Task: estimate the r2SCAN-D4/SMD//B3LYP-D4 with 12 explicit outer waters result for the reaction [CeF5(H2O)]²⁻ + F⁻ ⇌ [CeF6]³⁻ + H2O in aqueous solution (remark: the same calculation in ωB97M-V/SMD missed its lab check; the method's mean absolute error on like measurements is 1.9 log units; Ce's f orbital was held fixed, which can move it by several kJ/mol).
Answer: log10 of the binding constant at 25 °C 0.6

Q: What does ωB97M-V/SMD//B3LYP-D4 with no outer waters give for the aqueous equilibrium [SnCl3]⁻ + Cl⁻ ⇌ [SnCl4]²⁻ (remark: this method missed its lab check; the method's mean absolute error on like measurements is 8.1 log units)?
A: The log10 of the binding constant at 25 °C is -2.1 and the standard Gibbs energy of reaction at 25 °C is 12.0 kJ/mol.

Task: estimate the ωB97M-V/SMD//B3LYP-D4 with 12 explicit outer waters result for the formation of [Cu(C2H3N3)(H2O)5]²⁺ from [Cu(H2O)6]²⁺ and C2H3N3 in aqueous solution with release of H2O (ligand, in any protonation state: 1,2,4-triazole) (remark: this method missed its lab check; the method's mean absolute error on like measurements is 1.8 log units).
Answer: log10 of the binding constant at 25 °C 3.3 and standard Gibbs energy of reaction at 25 °C -18.9 kJ/mol

Q: What does PBE0-D3(BJ)/SMD//B3LYP-D4 with 12 explicit outer waters give for the aqueous equilibrium [Fe(H2O)6]²⁺ + C5H7O2⁻ ⇌ [Fe(C5H7O2)(H2O)4]⁺ + 2 H2O (ligand, in any protonation state: acetylacetonate) (remark: the same calculation in ωB97M-V/SMD missed its lab check; the method's mean absolute error on like measurements is 2.2 log units)?
A: The log10 of the binding constant at 25 °C is 10.4.

Q: What does ωB97M-V/SMD//B3LYP-D4 with 12 explicit outer waters give for Sr(H2O)9²⁺ + Cl⁻ = SrCl(H2O)7⁺ + 2 H2O (aqueous) (remark: this method missed its lab check; the method's mean absolute error on like measurements is 1.8 log units)?
A: The log10 of the binding constant at 25 °C is -1.6 and the standard Gibbs energy of reaction at 25 °C is 9.0 kJ/mol.

Task: estimate the r2SCAN-D4/SMD//B3LYP-D4 with no outer waters result for the ligand substitution [Cd(H2O)7]²⁺ + NH2OH ⇄ [Cd(NH2OH)(H2O)5]²⁺ + 2 H2O in aqueous medium (ligand, in any protonation state: hydroxylamine) (remark: the same calculation in ωB97M-V/SMD missed its lab check; the method's mean absolute error on like measurements is 8.8 log units).
Answer: log10 of the binding constant at 25 °C 1.8

Task: estimate the LC-ωPBE-D3(BJ)/SMD//B3LYP-D4 with no outer waters result for the ligand substitution [Ni(C2H8N2)(H2O)4]²⁺ + C2H8N2 ⇄ [Ni(C2H8N2)2(H2O)2]²⁺ + 2 H2O in aqueous medium (ligand, in any protonation state: ethylenediamine) (remark: the same calculation in ωB97M-V/SMD missed its lab check; the method's mean absolute error on like measurements is 8.8 log units).
Answer: log10 of the binding constant at 25 °C 14.2

Task: estimate the ωB97M-V/SMD//B3LYP-D4 with 12 explicit outer waters result for the aqueous-phase ligand exchange [Fe(NO3)(H2O)5]²⁺ + NO3⁻ → [Fe(NO3)2(H2O)4]⁺ + H2O (ligand, in any protonation state: nitrate) (remark: this method missed its lab check; the method's mean absolute error on like measurements is 1.8 log units).
Answer: log10 of the binding constant at 25 °C -3.5 and standard Gibbs energy of reaction at 25 °C 20.1 kJ/mol

Task: estimate the PBE0-D3(BJ)/SMD//B3LYP-D4 with 12 explicit outer waters result for the displacement of 2 H2O from aqueous [Ru(H2O)6]³⁺ by one C2H6O7P2²⁻ ion to form [Ru(C2H6O7P2)(H2O)4]⁺ (ligand, in any protonation state: 1-hydroxyethane-1,1-diphosphonate) (remark: the same calculation in ωB97M-V/SMD missed its lab check; the method's mean absolute error on like measurements is 2.2 log units).
Answer: log10 of the binding constant at 25 °C 10.2

Task: estimate the ωB97M-V/SMD//B3LYP-D4 with no outer waters result for the formation of [Fe(CN)(H2O)5]²⁺ from [Fe(H2O)6]³⁺ and CN⁻ in aqueous solution with release of H2O (ligand, in any protonation state: cyanide) (remark: this method missed its lab check; the method's mean absolute error on like measurements is 8.1 log units).
Answer: log10 of the binding constant at 25 °C 12.5 and standard Gibbs energy of reaction at 25 °C -71.4 kJ/mol

Task: estimate the r2SCAN-D4/SMD//B3LYP-D4 with no outer waters result for the aqueous equilibrium [Ru(H2O)6]²⁺ + C2H4NO2⁻ ⇌ [Ru(C2H4NO2)(H2O)4]⁺ + 2 H2O (ligand, in any protonation state: glycinate) (remark: the same calculation in ωB97M-V/SMD missed its lab check; the method's mean absolute error on like measurements is 8.8 log units).
Answer: log10 of the binding constant at 25 °C 20.7

Task: estimate the PBE0-D3(BJ)/SMD//B3LYP-D4 with no outer waters result for ligand substitution in aqueous medium according to [Ag(H2O)5]⁺ + CH2N5⁻ → [Ag(CH2N5)(H2O)] + 4 H2O (ligand, in any protonation state: 5-aminotetrazolate) (remark: the same calculation in ωB97M-V/SMD missed its lab check; the method's mean absolute error on like measurements is 8.8 log units; a structure keeps a stray imaginary mode).
Answer: log10 of the binding constant at 25 °C 10.9

Task: estimate the PBE0-D3(BJ)/SMD//B3LYP-D4 with 12 explicit outer waters result for the formation of [SiF5(H2O)]⁻ from [SiF4(H2O)2] and F⁻ in water with release of H2O (remark: the same calculation in ωB97M-V/SMD missed its lab check; the method's mean absolute error on like measurements is 2.2 log units).
Answer: log10 of the binding constant at 25 °C 4.3

Q: What does PBE0-D3(BJ)/SMD//B3LYP-D4 with 12 explicit outer waters give for the aqueous-phase conversion of [In(H2O)6]³⁺ to [InBr(H2O)5]²⁺ by coordination of Br⁻ and loss of H2O (remark: the same calculation in ωB97M-V/SMD missed its lab check; the method's mean absolute error on like measurements is 2.2 log units)?
A: The log10 of the binding constant at 25 °C is 2.5.

Task: estimate the PBE0-D3(BJ)/SMD//B3LYP-D4 with 12 explicit outer waters result for [Ga(H2O)6]³⁺(aq) + C2H3O3⁻(aq) ⇌ [Ga(C2H3O3)(H2O)4]²⁺(aq) + 2 H2O (ligand, in any protonation state: glycolate) (remark: the same calculation in ωB97M-V/SMD missed its lab check; the method's mean absolute error on like measurements is 2.2 log units).
Answer: log10 of the binding constant at 25 °C 9.2

Task: estimate the r2SCAN-D4/SMD//B3LYP-D4 with no outer waters result for the reaction [Cd(H2O)7]²⁺ + H3SiO4⁻ ⇌ [Cd(H3SiO4)(H2O)5]⁺ + 2 H2O in aqueous solution (ligand, in any protonation state: silicate) (remark: the same calculation in ωB97M-V/SMD missed its lab check; the method's mean absolute error on like measurements is 8.8 log units).
Answer: log10 of the binding constant at 25 °C 9.4

Q: What does ωB97M-V/C-PCM//B3LYP-D4 with no outer waters give for the aqueous equilibrium [Ni(H2O)6]²⁺ + C6H6NO6³⁻ ⇌ [Ni(C6H6NO6)(H2O)2]⁻ + 4 H2O (ligand, in any protonation state: nitrilotriacetate) (remark: the same calculation in ωB97M-V/SMD missed its lab check)?
A: The log10 of the binding constant at 25 °C is 42.0.

Q: What does LC-ωPBE-D3(BJ)/SMD//B3LYP-D4 with no outer waters give for the reaction [Cd(H2O)7]²⁺ + C6H4N3⁻ ⇌ [Cd(C6H4N3)(H2O)5]⁺ + 2 H2O in aqueous solution (ligand, in any protonation state: benzotriazole) (remark: the same calculation in ωB97M-V/SMD missed its lab check; the method's mean absolute error on like measurements is 8.8 log units)?
A: The log10 of the binding constant at 25 °C is 10.4.

Task: estimate the r2SCAN-D4/SMD//B3LYP-D4 with no outer waters result for the aqueous equilibrium [Mg(H2O)6]²⁺ + C2H4O7P2⁴⁻ ⇌ [Mg(C2H4O7P2)(H2O)4]²⁻ + 2 H2O (ligand, in any protonation state: 1-hydroxyethane-1,1-diphosphonate) (remark: the same calculation in ωB97M-V/SMD missed its lab check; the method's mean absolute error on like measurements is 8.8 log units).
Answer: log10 of the binding constant at 25 °C 26.5

Q: What does PBE0-D3(BJ)/SMD//B3LYP-D4 with 12 explicit outer waters give for the aqueous equilibrium [Pb(H2O)6]²⁺ + Cl⁻ ⇌ [PbCl(H2O)3]⁺ + 3 H2O (remark: the same calculation in ωB97M-V/SMD missed its lab check; the method's mean absolute error on like measurements is 2.2 log units)?
A: The log10 of the binding constant at 25 °C is 3.3.

Q: What does r2SCAN-D4/SMD//B3LYP-D4 with no outer waters give for the reaction [CrCl5(H2O)]²⁻ + Cl⁻ ⇌ [CrCl6]³⁻ + H2O in aqueous solution (remark: the same calculation in ωB97M-V/SMD missed its lab check; the method's mean absolute error on like measurements is 8.8 log units)?
A: The log10 of the binding constant at 25 °C is -4.6.

Q: What does PBE0-D3(BJ)/SMD//B3LYP-D4 with no outer waters give for the reaction [Zn(H2O)6]²⁺ + C3H6NO3⁻ ⇌ [Zn(C3H6NO3)(H2O)4]⁺ + 2 H2O in aqueous solution (ligand, in any protonation state: L-serinate) (remark: the same calculation in ωB97M-V/SMD missed its lab check; the method's mean absolute error on like measurements is 8.8 log units)?
A: The log10 of the binding constant at 25 °C is 12.8.

Q: What does LC-ωPBE-D3(BJ)/SMD//B3LYP-D4 with no outer waters give for [Au(H2O)4]³⁺(aq) + C2H8N2(aq) ⇌ [Au(C2H8N2)(H2O)2]³⁺(aq) + 2 H2O (ligand, in any protonation state: ethylenediamine) (remark: the same calculation in ωB97M-V/SMD missed its lab check; the method's mean absolute error on like measurements is 8.8 log units)?
A: The log10 of the binding constant at 25 °C is 50.0.

Q: What does r2SCAN-D4/SMD//B3LYP-D4 with 12 explicit outer waters give for the aqueous equilibrium [Co(H2O)6]²⁺ + C3H3N2⁻ ⇌ [Co(C3H4N2)(OH)(H2O)4]⁺ + H2O (ligand, in any protonation state: imidazole) (remark: the same calculation in ωB97M-V/SMD missed its lab check; the method's mean absolute error on like measurements is 1.9 log units)?
A: The log10 of the binding constant at 25 °C is 11.2.

Task: estimate the r2SCAN-D4/SMD//B3LYP-D4 with 12 explicit outer waters result for the aqueous equilibrium [Ga(NH3)3(H2O)3]³⁺ + NH3 ⇌ [Ga(NH3)4(H2O)2]³⁺ + H2O (remark: the same calculation in ωB97M-V/SMD missed its lab check; the method's mean absolute error on like measurements is 1.9 log units).
Answer: log10 of the binding constant at 25 °C 2.1

Q: What does r2SCAN-D4/SMD//B3LYP-D4 with no outer waters give for ligand exchange in water ([Au(H2O)2]⁺ + NO3⁻ ⇄ [Au(NO3)(H2O)] + H2O) (ligand, in any protonation state: nitrate) (remark: the same calculation in ωB97M-V/SMD missed its lab check; the method's mean absolute error on like measurements is 8.8 log units)?
A: The log10 of the binding constant at 25 °C is 4.8.

Q: What does r2SCAN-D4/SMD//B3LYP-D4 with no outer waters give for the aqueous complexation reaction [Ga(H2O)6]3+ + C3H4N2 = [Ga(C3H4N2)(H2O)5]3+ + H2O (ligand, in any protonation state: pyrazole) (remark: the same calculation in ωB97M-V/SMD missed its lab check; the method's mean absolute error on like measurements is 8.8 log units)?
A: The log10 of the binding constant at 25 °C is 3.1.

Task: estimate the LC-ωPBE-D3(BJ)/SMD//B3LYP-D4 with no outer waters result for the aqueous equilibrium [Fe(H2O)6]²⁺ + C2H4O7P2⁴⁻ ⇌ [Fe(C2H4O7P2)(H2O)4]²⁻ + 2 H2O (ligand, in any protonation state: 1-hydroxyethane-1,1-diphosphonate) (remark: the same calculation in ωB97M-V/SMD missed its lab check; the method's mean absolute error on like measurements is 8.8 log units).
Answer: log10 of the binding constant at 25 °C 29.5

Task: estimate the LC-ωPBE-D3(BJ)/SMD//B3LYP-D4 with no outer waters result for the aqueous equilibrium [Mg(H2O)6]²⁺ + C3H2O4²⁻ ⇌ [Mg(C3H2O4)(H2O)4] + 2 H2O (ligand, in any protonation state: malonate) (remark: the same calculation in ωB97M-V/SMD missed its lab check; the method's mean absolute error on like measurements is 8.8 log units).
Answer: log10 of the binding constant at 25 °C 11.8

Q: What does ωB97M-V/SMD//B3LYP-D4 with no outer waters give for the formation of [VF4(H2O)2]⁻ from [VF3(H2O)3] and F⁻ in water with release of H2O (remark: this method missed its lab check; the method's mean absolute error on like measurements is 8.1 log units)?
A: The log10 of the binding constant at 25 °C is 13.6 and the standard Gibbs energy of reaction at 25 °C is -77.4 kJ/mol.

Q: What does DLPNO-CCSD(T)/CBS//B3LYP-D4 plus ωB97M-V/SMD solvation with no outer waters give for the ligand substitution [Pt(H2O)4]²⁺ + C2H8N2 ⇄ [Pt(C2H8N2)(H2O)2]²⁺ + 2 H2O in aqueous medium (ligand, in any protonation state: ethylenediamine) (remark: the same calculation in ωB97M-V/SMD missed its lab check; the method's mean absolute error on like measurements is 9.5 log units)?
A: The log10 of the binding constant at 25 °C is 38.9.

Q: What does ωB97M-V/C-PCM//B3LYP-D4 with no outer waters give for the aqueous equilibrium [In(C6H4O2)(H2O)4]⁺ + C6H4O2²⁻ ⇌ [In(C6H4O2)2(H2O)2]⁻ + 2 H2O (ligand, in any protonation state: catecholate) (remark: the same calculation in ωB97M-V/SMD missed its lab check)?
A: The log10 of the binding constant at 25 °C is 42.4.